## orthorhombic BiBa<sub>3</sub>As<sub>4</sub> (Immm), uniaxial [001] strain of +2.25%
HSE06 results
E(ε) − E(0): 2.458 meV per atom
uniaxial stress (+ tensile, − compressive): 1.072 GPa

## stannite CdCu<sub>2</sub>GeTe<sub>4</sub>, (001) in-plane biaxial strain of +2.4%
r²SCAN results
E(ε) − E(0): 5.841 meV per atom
average in-plane stress (σ<sub>xx</sub> + σ<sub>yy</sub>)/2 (tensile > 0): 1.369 GPa

## Fr2AsOF5 (I4mm), -2.4% uniaxial strain along [110]
r2SCAN+D4 results
E(ε) − E(0): 0.609 meV per atom
uniaxial stress (+ tensile, − compressive): -0.371 GPa

## orthorhombic AgNb<sub>5</sub> (Cmmm), under uniaxial strain of +1.6% in the [001] direction, other dimensions fixed
SevenNet-l3i5 (machine-learned potential) results
E(ε) − E(0): 2.793 meV per atom
uniaxial stress (+ tensile, − compressive): 3.036 GPa

## monoclinic Cu<sub>5</sub>AgNi<sub>2</sub> (C2/m), (010) in-plane biaxial strain of -2%
PET-OMat-S (machine-learned potential) results
E(ε) − E(0): 7.568 meV per atom
average in-plane stress (σ<sub>xx</sub> + σ<sub>yy</sub>)/2 (tensile > 0): -4.946 GPa

## LaScAl2O6 (Imm2), +1.6% biaxial strain in the (001) plane, other dimensions held
MACE-MPA-0 (machine-learned potential) results
E(ε) − E(0): 6.980 meV per atom
average in-plane stress (σ<sub>xx</sub> + σ<sub>yy</sub>)/2 (tensile > 0): 6.389 GPa

## triclinic C<sub>16</sub>H<sub>4</sub>Cl<sub>4</sub>N<sub>4</sub> (P-1), (010) in-plane biaxial strain of -0.5%
r2SCAN+D3(BJ)-ATM results
E(ε) − E(0): 0.035 meV per atom
average in-plane stress (σ<sub>xx</sub> + σ<sub>yy</sub>)/2 (tensile > 0): -0.080 GPa

## monoclinic Ga<sub>5</sub>InP<sub>2</sub>As<sub>4</sub> (Pm), (001) in-plane biaxial strain of +2.4%
GFN1-xTB (tight binding) results
E(ε) − E(0): 9.950 meV per atom
average in-plane stress (σ<sub>xx</sub> + σ<sub>yy</sub>)/2 (tensile > 0): 2.764 GPa

## TiO2(B) (C2/m), -0.5% uniaxial strain along [100]
GFN1-xTB (tight binding) results
E(ε) − E(0): 0.136 meV per atom
uniaxial stress (+ tensile, − compressive): -0.860 GPa

## 2H-barium nickelate (P6_3/mmc), +2% (11-20) biaxial strain, out-of-plane dimension fixed
PET-OMAD-S+D3(BJ) (machine-learned potential) results
E(ε) − E(0): 7.224 meV per atom
average in-plane stress (σ<sub>xx</sub> + σ<sub>yy</sub>)/2 (tensile > 0): 4.433 GPa

## monoclinic Ag<sub>3</sub>Sc<sub>3</sub>Te<sub>2</sub>Se<sub>4</sub> (C2/m), sheared by +2.25% between the [001] and [010] axes
PET-OMat-S (machine-learned potential) results
E(ε) − E(0): 0.353 meV per atom
τ: 0.204 GPa

## orthorhombic Bi<sub>2</sub>Se<sub>3</sub>, sheared by +2.25% between the [010] and [001] axes
PET-MAD-S 1.6 (machine-learned potential) results
E(ε) − E(0): 0.858 meV per atom
τ: 0.399 GPa

## orthorhombic TaBiBa<sub>2</sub>O<sub>6</sub> (Pmm2), uniaxial [010] strain of -2%
PBEsol results
E(ε) − E(0): 1.429 meV per atom
uniaxial stress (+ tensile, − compressive): -1.232 GPa

## MgPbSnTe3 (P3m1), -3% uniaxial strain along [0001]
r²SCAN results
E(ε) − E(0): 4.370 meV per atom
uniaxial stress (+ tensile, − compressive): -1.440 GPa

## orthorhombic ordered Ba<sub>0.5</sub>Ca<sub>0.5</sub>TiO<sub>3</sub> (Amm2), (010) in-plane biaxial strain of +3%
PBEsol results
E(ε) − E(0): 17.96 meV per atom
average in-plane stress (σ<sub>xx</sub> + σ<sub>yy</sub>)/2 (tensile > 0): 7.651 GPa

## tetragonal HfSi<sub>5</sub>N<sub>8</sub> (I-4), +3% biaxial strain in (001), no Poisson relaxation
GFN1-xTB (tight binding) results
E(ε) − E(0): 24.62 meV per atom
average in-plane stress (σ<sub>xx</sub> + σ<sub>yy</sub>)/2 (tensile > 0): 11.20 GPa

## cubic CoTi (Pm-3m), (110) in-plane biaxial strain of +1%
MEAM (force field) results
E(ε) − E(0): 2.801 meV per atom
average in-plane stress (σ<sub>xx</sub> + σ<sub>yy</sub>)/2 (tensile > 0): 3.524 GPa

## tetragonal ordered Sr<sub>0.2</sub>Ca<sub>0.8</sub>Ag (P4/mmm), (001) in-plane biaxial strain of +0.5%
PET-OMat-S (machine-learned potential) results
E(ε) − E(0): 0.180 meV per atom
average in-plane stress (σ<sub>xx</sub> + σ<sub>yy</sub>)/2 (tensile > 0): 0.218 GPa

## trigonal ordered In<sub>0.5</sub>Al<sub>0.5</sub>P<sub>0.5</sub>As<sub>0.5</sub> (P3m1), uniaxial [1-100] strain of +3%
BLYP results
E(ε) − E(0): 6.102 meV per atom
uniaxial stress (+ tensile, − compressive): 2.502 GPa

## alpha-TeO<sub>2</sub> (P4<sub>1</sub>2<sub>1</sub>2), uniaxial [001] strain of -1%
PBEsol results
E(ε) − E(0): 0.634 meV per atom
uniaxial stress (+ tensile, − compressive): -1.299 GPa

## Mg6CuGa (Amm2), +1.5% shear strain between [100] and [010]
r²SCAN results
E(ε) − E(0): 0.321 meV per atom
τ: 0.406 GPa

## tetragonal Sn<sub>2</sub>Pt<sub>5</sub> (P4/mmm), uniaxial [110] strain of -1%
PET-OMat-S (machine-learned potential) results
E(ε) − E(0): 0.999 meV per atom
uniaxial stress (+ tensile, − compressive): -1.842 GPa

## triclinic C<sub>24</sub>H<sub>18</sub>N<sub>6</sub> (P-1), (010) in-plane biaxial strain of -1.2%
rVV10 results
E(ε) − E(0): 0.247 meV per atom
average in-plane stress (σ<sub>xx</sub> + σ<sub>yy</sub>)/2 (tensile > 0): -0.317 GPa

## monoclinic ordered In<sub>0.8</sub>Al<sub>0.1</sub>Ga<sub>0.1</sub>As (Cm), uniaxial [010] strain of +1%
PET-OMAD-S (machine-learned potential) results
E(ε) − E(0): 0.665 meV per atom
uniaxial stress (+ tensile, − compressive): 0.749 GPa